Computed values

HISS gives ordered Ta₀.₂₅Nb₀.₇₅Mo (Pmmm) an average volume per atom of 16.4 Å3/atom.